Calculated properties

* VCr (space group Cmmm), (0 1 0) surface plane, 6.2-Å-thick slab: LDA (remark: doubtful: it includes the strain energy of another functional's geometry) surface energy 3.5 J m-2
* BaSiF6 (space group Fm-3m), (1 1 0) surface plane, 12.1-Å-thick slab: HISS+SOC (remark: doubtful: it includes the strain energy of another functional's geometry) surface energy 0.5 J m-2
* Hf2VC3 (space group P-3m1), (10-10) surface plane, 8.2-Å-thick slab: PBEsol surface energy 3.2 J m-2
* Ti2MnIn (space group P4/mmm), (1 1 0) surface plane, 4.3-Å-thick slab: PBEsol surface energy 1.8 J m-2
* In2GeTe (space group I-42d), (1 1 0) surface plane, 6.8-Å-thick slab: PBEsol surface energy 0.5 J m-2
* Nb2Te3 (space group C2/m), (0 1 0) surface plane, 3.6-Å-thick slab: HSE06 (remark: doubtful: it includes the strain energy of another functional's geometry) surface energy 0.6 J m-2
* Hf6Si2P (space group P-62m), (10-10) surface plane, 18.6-Å-thick slab: SOGGA (remark: doubtful: it includes the strain energy of another functional's geometry) surface energy 2.5 J m-2
* NaSrAs (space group F-43m), (1 1 0) surface plane, 10.1-Å-thick slab: PBEsol surface energy 0.6 J m-2